{"formula": "BaAg6F12", "sg": "R-3m, no. 166", "case": "(01-12) surface plane, terminated by 2 F (out of AgF2) over Ag (out of AgF2) and 2 F", "xc": "r²SCAN", "mean in-plane tensile surface stress [N/m]": 0.4}